{"compound": "freestanding (011)-oriented HfO₂ thin film 8 cation layers thick, cut from the ferroelectric orthorhombic Pca2_1 phase", "system": "top and bottom surfaces each losing 3 O per 37 Å² cell and gaining 2 F per O lost, polar direction c", "method": "PBEsol on r2SCAN+rVV10 geometries", "remark": "not checked against measurements; includes the effect of the field from its faces' net charge; rough, as the bare film leaves this phase", "ΔE per O → 2 F exchange vs. the bare slab (HF in, H₂O out, negative if favorable) [eV]": -1.503}
{"compound": "freestanding (011)-oriented Hf₀.₅Zr₀.₅O₂ thin film 8 cation layers thick, cut from the ferroelectric orthorhombic Pca2_1 phase", "system": "polarization along c, alternating Hf and Zr planes, 3 O per 37 Å² cell on each surface replaced by 2 F each", "method": "r2SCAN+rVV10", "remark": "not checked against measurements; includes the effect of the field from its faces' net charge; rough, as the bare film leaves this phase", "ΔE per O → 2 F exchange vs. the bare slab (HF in, H₂O out, negative if favorable) [eV]": -1.848}